With Boltzmann equation in r2SCAN, we obtain for GaInAg₂S₄ (#82) a mean lattice thermal conductivity at 300 K by the Boltzmann equation in r2SCAN of 0.78 W/(m K), a ratio of the best direction's lattice thermal conductivity to the worst's at 300 K by the Boltzmann equation in r2SCAN of 1.08 and a lattice thermal conductivity in its worst direction at 300 K by the Boltzmann equation in r2SCAN of 0.74 W/(m K).
Calculations on strontium squarate (#15) with DFT-r2SCAN yield a formation energy of -1.2 eV per atom.